First-principles data

When the reaction iPrOH → OiPr* + H* (by O-H scission, opening one of the surface's Si-N bonds; iPrOH = isopropanol) on amorphous Si3N4 with 4.3×10¹⁴ cm⁻² NH2 and 4.3×10¹⁴ cm⁻² NH (1.16 nm² periodic slab model) is calculated with rev-vdW-DF2//r2SCAN+rVV10 (remark: not checked against measurements; its edge-sharing tetrahedra may be unusually reactive; one patch of a glass that a learned potential made; the slab has a lower form), the reaction energy (from the separated reactants to the adsorbed products) is -1.02 eV.

We ran rev-vdW-DF2//r2SCAN+rVV10 on the reaction Mg* + 2 Cl* + 2 PEt3(g) → Mg vacancy + MgCl2(PEt3)2(g) at a top Mg atom (originally bonded to 5 Cl) on MgCl2 (10-14) surface (in-plane supercell area: 1.56 nm2) (remark: not checked against measurements) and found that its overall reaction energy per atom removed is 0.93 eV.

When an O vacancy with added 2 H near the interface of amorphous HfO2 on amorphous InGa3Zn2O8 (6.3 Å into the amorphous InGa3Zn2O8 from interface 1) is calculated with r2SCAN (remark: one site in one model; the glass itself may hold the carrier; the passivant doesn't stay bonded at the defect; a nearby site is lower; a lower state of another sort isn't counted; the defect moves or rebonds away from this site; includes a wider rearrangement of the stack; the same calculation in HSE06 missed its lab check), the transition level above valence band of amorphous InGa3Zn2O8 (+4/+2) is 1.44 eV.

We ran r2SCAN on an In atom (neighbours O at 2.06, 2.07, 2.15, 2.21 and 2.38 Å; nearest metal In at 3.19 Å; 2.61 Å from the defect) at an O vacancy (charge +2; the missing O was bonded to 3 In and 1 Ga; nearest metals Ga at 2.1 Å, In at 2.2 Å, In at 2.6 Å, In at 2.6 Å and Ga at 3.3 Å) in amorphous ternary oxide containing indium and gallium in a mole ratio of 2 to 1 (remark: such values missed their lab check, which had only other elements; a learned potential made the glass) and found that its quadrupole coupling C_Q of ¹¹⁵In is 368 MHz and its field-gradient asymmetry η is 0.31.

When the reaction Ir(acac)* + H* → Ir* + Hacac* on Ir(111) (Hacac: acetylacetone (enol), acac: acetylacetonate) is calculated with RPBE//rev-vdW-DF2 (remark: this method puts whole depositions too far uphill), the reaction energy (each species adsorbed separately) is 0.87 eV.

We ran HSE06 on r2SCAN geometries on an O atom (bonded to 2 In and 1 Ga; 1.67 Å from the defect) at interstitial H (charge -1; as a hydroxyl; nearest metals Ga at 2.5 Å, Ga at 2.6 Å, In at 2.7 Å, In at 2.7 Å and In at 2.8 Å) in a-In–Ga–Zn–O with cation ratio In:Ga:Zn = 2:1:1 (remark: such values missed their lab check; a learned potential made the glass; metals trap two of the electrons, and in HSE06 such forms are almost never as stable as charge +1; includes a lasting rearrangement of the glass) and found that its quadrupole coupling C_Q of ¹⁷O is 4.61 MHz.

We ran HSE06 (partly with r2SCAN force constants) + T-matrix and Boltzmann transport on Be replacing Si in zincblende Ge0.5Si0.5 (ordered structure, -2 charge state, defect concentration 1×10²⁰ cm⁻³, 300 K, RTA, electron-phonon scattering neglected) (remark: the same calculation in r2SCAN missed its lab check on dopants that give free carriers; the change in the bonds probably reaches beyond the atoms calculated; the real, disordered material conducts heat much less well) and found that its phonon frequency (below which 50% of the heat is carried) is 1.9 THz and its phonon mean free path (below which 50% of the heat is carried) is 900 nm.

When a Ga atom (bonded to 4 O; 3.80 Å from the defect) at interstitial H (charge -1; as a hydroxyl; nearest metals In at 2.6 Å, In at 2.7 Å, Ga at 2.8 Å, In at 2.8 Å and In at 3.0 Å) in amorphous In-Ga oxide (In:Ga = 1:1) is calculated with LAK on r2SCAN geometries (remark: such values missed their lab check; a learned potential made the glass; the structure isn't a minimum in HSE06; metals trap two of the electrons, and in HSE06 such forms are almost never as stable as charge +1; includes a lasting rearrangement of the glass), the quadrupole coupling C_Q of ⁷¹Ga is -10.5 MHz.

When (Mg, V)-codoped w-AlN with Mg on 8.33% and V on 4.17% of cation sites (fully relaxed, single Al42Mg4V2N48 SQS, single domain) is calculated with LDA (remark: not checked against measurements), the elastic constant C11 is 365 GPa, the elastic constant C12 is 140 GPa, the elastic constant C13 is 116 GPa, the elastic constant C33 is 323 GPa and the elastic constant C44 is 107 GPa.

We ran DD-PBE0 on interstitial hydrogen in amorphous indium gallium zinc oxide (In:Ga:Zn = 4:2:3) (remark: a learned potential made the glass; not checked against measurements) and found that its standard deviation over sites of the lowest single-hop barrier (charge +1, the proton moves to another O) is 0.29 eV.

We ran LAK on cubic MgAg2In (space group No. 225) (remark: not checked against measurements; the lattice has imaginary phonons at 295 K in one or more functionals) and found that its product ρλ of resistivity and mean free path (constant mean free path) is 12.3 ×10⁻¹⁶ Ω m².

We ran r2SCAN with semicore states on an In atom (bonded to 6 O at 2.10 to 2.31 Å) in amorphous In-Zn oxide (In:Zn = 1:1) (defect-free, quenched sample 4) (remark: such values missed their lab check, which had only other elements; a learned potential made the glass) and found that its quadrupole coupling C_Q of ¹¹⁵In is 273 MHz.

We ran rev-vdW-DF2 on the splitting of a C6 chain into CCCC and C2 (all adsorbed) on the silicon-terminated (110) face of Mo3Si (chain-C6: a chain of bare carbon atoms) and found that its C-C distance in the transition state (breaking bond) is 2.14 Å, its magnitude of the transition state's imaginary frequency (rigid slab) is 259 cm-1, its net Bader charge on the adsorbate in the transition state is -4.68 e and its zero-point correction to the forward barrier is -0.07 eV.

We ran HSE06 on Na replacing B in c-boron phosphide (remark: not converged with the cell's size) and found that its emission width at 300 K (hole capture at charge -1) is 0.28 eV.

When the reaction SiMe3(NMe2) → SiMe3* + NMe2* (SiMe3(NMe2) = (dimethylamino)trimethylsilane) on amorphous TiO2 with 4.1 OH per nm² (1.46 nm² cell, gas at 10 Pa) is calculated with transition-state theory on r2SCAN+rVV10 (remark: this method missed its lab check on sticking probabilities; one patch of a glass that a learned potential made; the product can fall back, so it assumes a further step that takes 1 s; with estimated vibrations), the log10 of the net rate per site in s⁻¹, ignoring competing reactions (150 °C) is -1.2, the log10 of the net rate per site in s⁻¹, ignoring competing reactions (250 °C) is -3.7, the log10 of the net rate per site in s⁻¹, ignoring competing reactions (350 °C) is -5.4 and the log10 of the net rate per site in s⁻¹, ignoring competing reactions (450 °C) is -6.7.

When the gas-phase protolysis TiI4 + (CH3)3CNH2 → Ti((CH3)3CNH)I3 + HI is calculated with PBE0-D3(BJ)//ωB97X-D3(BJ) (remark: the same calculation in ωB97M-V missed its lab check on activation energies), the activation enthalpy at 298 K (from separated reactants, singlet path) is 32.9 kJ/mol.

We ran LAK on r2SCAN geometries on an O atom (bonded to 1 In, 1 Ga and 2 Zn; 3.11 Å from the defect) at interstitial H (charge -1; as a hydroxyl; nearest metals Zn at 2.3 Å, Zn at 2.4 Å, Ga at 3.0 Å, In at 3.0 Å and Zn at 3.0 Å) in a-InGaZnO4 at a low density of 5.53 g/cm³ (remark: such values missed their lab check; a learned potential made the glass; metals trap two of the electrons, and in HSE06 such forms are almost never as stable as charge +1; includes a lasting rearrangement of the glass) and found that its quadrupole coupling C_Q of ¹⁷O is 2.23 MHz.

When Mo(cyclo[C(CHCH3)CHCHCHCHCH])(PhEt) adsorbed on Mo(110) precovered with 9.1 O per nm² (1.75 nm² cell, PhEt: ethylbenzene) is calculated with rev-vdW-DF2 (remark: this method missed its lab check on clean surfaces), the formation energy (against Mo(s), CH4(g) and H2(g)) is 13.40 eV.

When SiHCl2(a) → SiHCl(a) + Cl(a) on NiSi(111)-Ni/Si is calculated with RPBE//rev-vdW-DF2 (remark: not checked against measurements), the reaction energy (each species adsorbed separately) is -0.53 eV.

We ran r2SCAN+rVV10 on the reaction BuCCH → C6H10* (in which its C bonds to the surface's N; BuCCH = 1-hexyne) on bare TiN(100) (1.16 nm² cell) and found that its Bader charge of the reacting N atom at the transition state is -1.56 e.

When fluorine substituting for oxygen in amorphous indium zinc oxide with In:Zn = 1:5 (EF = EC, relative to ½F2 and ½O2, O site bonded in the pristine host to Zn at 2.02, 2.04 and 2.05 Å and In at 2.30 Å) is calculated with HISS (remark: a learned potential made the glass; not checked against measurements; one site in one model), the formation energy (charge +1) is -0.70 eV.

When MoO2Cl2 adsorbed on a full inhibitor layer of (dimethylamino)trimethylsilane (bound by SiMe3(NMe2) → SiC5H14N* + ½ H2; 2.0 per nm²) on clean Co(0001) (lateral cell area 1.47 nm², under 10 Pa of gas) is calculated with transition-state theory on rev-vdW-DF2//r2SCAN+rVV10 (remark: not checked against measurements; with estimated vibrations), the log10 of the equilibrium fractional coverage by the intact molecule, ignoring reactions (400 °C) is 0.0.

We ran B2GP-PLYP-D3(BJ)//ωB97X-D3(BJ) on the dissociation of an isolated WCl5(SH) molecule into WCl4(SH) and Cl⁻ upon capture of a free electron (remark: not checked against measurements) and found that its thermochemical threshold energy at 0 K is -1.49 eV.

When the manganese–germanium neutral-atom pair in isolation (best candidate found for the electronic ground state) is calculated with scalar-relativistic r2SCAN, the highest occupied orbital energy (0.6 Å apart) is -5.18 eV, the highest occupied orbital energy (0.7 Å apart) is -4.93 eV, the highest occupied orbital energy (0.8 Å apart) is -4.34 eV, the highest occupied orbital energy (0.9 Å apart) is -4.03 eV, the highest occupied orbital energy (1 Å apart) is -3.97 eV and the highest occupied orbital energy (1.1 Å apart) is -3.46 eV.